{"compound": "tetragonal ordered Sr0.8Ca0.2O", "space_group": "I4/m", "method": "B1WC", "volume [Å³ per atom]": 16.1}
{"compound": "SnBi2ZrO6", "space_group": "R3", "method": "DFT-HSE06", "computed VBM–CBM gap [eV]": 2.61}
{"compound": "orthorhombic Co5Pb", "space_group": "Cmmm", "system": "spin polarisation off", "method": "PBEsol+SOC", "N(E) within ~0.4 eV of EF [states/eV per atom]": 2.070, "relative energy (reference: run with ferromagnetic initial moments) [meV per Co atom]": 130.4}
{"compound": "orthorhombic Mo2IrAg2Pt3", "space_group": "Pmm2", "system": "-2% [001] uniaxial strain", "method": "DFT (LDA)", "N(E) within ~0.2 eV of EF [states/eV per atom]": 0.931}
{"compound": "B2 GeTe", "method": "DFT (LDA)", "R(589 nm) [%]": 74.99, "refractive index at 589 nm": 2.242, "extinction coefficient k at 589 nm": 5.035, "refractive index at 193 nm": 0.658, "extinction coefficient k at 193 nm": 2.252, "expt.": "GeTe (R3m): refractive index = 6"}
{"compound": "orthorhombic BaCd2", "space_group": "Imma", "method": "r2SCAN+rVV10", "N(E) within ~0.4 eV of EF [states/eV per atom]": 0.738}
{"compound": "orthorhombic WNi", "space_group": "Pmma", "method": "optB88-vdW", "volume [Å³ per atom]": 13.4}
{"compound": "monoclinic Pd5As", "space_group": "C2/m", "method": "mBEEF", "remark": "doubtful: it includes the strain energy of another functional's geometry", "formation energy per atom [eV per atom]": -0.34}
{"compound": "hexagonal Zr3N", "space_group": "P6322", "system": "fixed Ti3N cell", "method": "DFT-r2SCAN", "computed VBM–CBM gap [eV]": 0.00}
{"compound": "Sc2C3N6", "space_group": "R-3c", "system": "at 10 GPa", "method": "PET-OMAD-S (machine-learned potential)", "volume [Å³ per atom]": 11.6}
{"compound": "trigonal ZrTaSTe3", "space_group": "P3m1", "system": "(0001)-plane biaxial strain: -3%", "method": "r2SCAN+D3(BJ)", "remark": "doubtful", "strain energy per atom [meV/atom]": 16.46}
{"compound": "trigonal ZrNbC", "space_group": "P-3m1", "system": "P = 2.5 GPa", "method": "DFT-PBEsol", "N(E) within ~0.4 eV of EF [states/eV per atom]": 0.729}
{"compound": "tetragonal LiLuCl4", "space_group": "I41/a", "method": "DFT-PBEsol", "volume [Å³ per atom]": 21.2}
{"compound": "rhombohedral BaPb2Ta2O8", "space_group": "R3m", "method": "DFT (LDA)", "directionally averaged hole effective mass (harmonic mean) [m_e]": 0.992}
{"compound": "BaPb3O4", "space_group": "Cmmm", "method": "DFT-PBEsol", "remark": "doubtful: the gap is so narrow that the bands may be inverted", "effective mass of electrons [m_e]": 0.10}
{"compound": "tetragonal Co2PtPd", "space_group": "P4/nmm", "method": "HISS", "computed VBM–CBM gap [eV]": 0.00}